Computed values

| Formula | Space group | Method | Remark | Result |
|---|---|---|---|---|
| AsP3Si2Zn2 | #5 | GW (G₀W₀@r2SCAN) | - | computed direct band gap 2.04 eV; spectral weight of the quasiparticle peak at the VBM 0.78; quasiparticle renormalization factor Z at the CBM 0.80; computed E_gap with SO coupling 2.03 eV; computed minimum direct band gap with spin-orbit coupling 2.03 eV |
| HoLa2Rb3Te6 | #12 | r2SCAN+rVV10 | 4f levels left out | computed direct band gap 2.23 eV |
| Br3CuFeI | #1 | HSE06 hybrid DFT | - | computed direct band gap 2.00 eV; computed E_gap with SO coupling 1.92 eV |
| GeMg2N4Si | #31 | HSE06 hybrid DFT | - | computed direct band gap 3.97 eV; computed E_gap with SO coupling 3.97 eV |
| Co2O5Sr2 | #1 | r2SCAN+U | - | computed direct band gap 0.82 eV |
| Ba3Cu2K2S10Sb2 | #12 | HSE06 hybrid DFT | - | computed direct band gap 2.31 eV; computed E_gap with SO coupling 2.24 eV; computed minimum direct band gap with spin-orbit coupling 2.30 eV |
| Cs3O4 | #43 | HSE06 hybrid DFT | - | computed direct band gap 0.41 eV |
| kieserite (MgSO4·H2O) | - | GW (G₀W₀@r2SCAN) | - | computed direct band gap 9.62 eV; spectral weight of the quasiparticle peak at the VBM 0.82; quasiparticle renormalization factor Z at the CBM 0.88 |
| BiSc3(BO3)4 | R32 | HSE06 hybrid DFT | - | computed direct band gap 5.37 eV; computed E_gap with SO coupling 4.14 eV; computed minimum direct band gap with spin-orbit coupling 4.18 eV |
| Dy2S5Sn | #55 | GW (G₀W₀@r2SCAN) | 4f levels left out | computed direct band gap 1.19 eV; spectral weight of the quasiparticle peak at the VBM 0.75; quasiparticle renormalization factor Z at the CBM 0.78; computed E_gap with SO coupling 1.15 eV; computed minimum direct band gap with spin-orbit coupling 1.19 eV |
| FeLu2MgO6 | #2 | HSE06 hybrid DFT | - | computed direct band gap 2.25 eV |
| AsLuP4 | #11 | HSE06 hybrid DFT | - | computed direct band gap 1.14 eV; computed E_gap with SO coupling 0.77 eV |
| Cs8Fe2O7 | #14 | HSE06 hybrid DFT | - | computed direct band gap 3.04 eV |
| SrMoN3 | P1 | HSE06 hybrid DFT | - | computed direct band gap 1.61 eV; computed E_gap with SO coupling 1.41 eV |
| C6H5OF | P21 | HSE06 hybrid DFT | - | computed direct band gap 4.98 eV; computed E_gap with SO coupling 4.93 eV |
| C14H8Se2 | #14 | HSE06 hybrid DFT | - | computed direct band gap 3.10 eV; computed E_gap with SO coupling 3.10 eV |
| BCs2O3 | #194 | HSE06 hybrid DFT | - | computed direct band gap 2.00 eV |
| CsF6NaNp | #163 | r2SCAN+U | - | computed direct band gap 2.99 eV; computed E_gap with SO coupling 2.74 eV |
| AsBaKS4 | #11 | HSE06 hybrid DFT | - | computed direct band gap 2.92 eV; computed E_gap with SO coupling 2.92 eV |
| Ba2FHTe | #119 | HSE06 hybrid DFT | - | computed direct band gap 2.69 eV; computed E_gap with SO coupling 2.42 eV; computed minimum direct band gap with spin-orbit coupling 2.42 eV |
| KLaS4V | #2 | HSE06 hybrid DFT | - | computed direct band gap 1.84 eV |
| Cl7Cu2K2Rb | #139 | HSE06 hybrid DFT | - | computed direct band gap 1.44 eV |
| C24H30Dy2O18P6 | #2 | HSE06 hybrid DFT | 4f levels left out | computed direct band gap 5.01 eV |
| Cs2LiLa(BO3)2 | Pbcm | HSE06 hybrid DFT | - | computed direct band gap 6.09 eV; computed E_gap with SO coupling 6.10 eV |
| Cs2NpSe6U2 | #12 | HSE06 hybrid DFT | - | computed direct band gap 0.51 eV |
| FH6NaO6Te | #146 | HSE06 hybrid DFT | - | computed direct band gap 6.20 eV; computed E_gap with SO coupling 6.01 eV; computed minimum direct band gap with spin-orbit coupling 6.20 eV |
| AgCuF5 | #63 | HSE06 hybrid DFT | - | computed direct band gap 1.35 eV |
| BaFTe2Y | #123 | HSE06 hybrid DFT | - | computed direct band gap 1.49 eV; computed E_gap with SO coupling 1.46 eV; computed minimum direct band gap with spin-orbit coupling 1.46 eV |
| O4Pr2Pt | #64 | HSE06 hybrid DFT | 4f levels left out | computed direct band gap 2.03 eV; computed E_gap with SO coupling 1.88 eV; computed minimum direct band gap with spin-orbit coupling 1.89 eV |
| KInPaCl6 | P-31c | HSE06 hybrid DFT | - | computed direct band gap 3.37 eV |
| LiRhTeO6 | P-31c | HSE06 hybrid DFT | - | computed direct band gap 0.54 eV |
| C19H15N3O2 | #2 | HSE06 hybrid DFT | - | computed direct band gap 2.69 eV; computed E_gap with SO coupling 2.63 eV |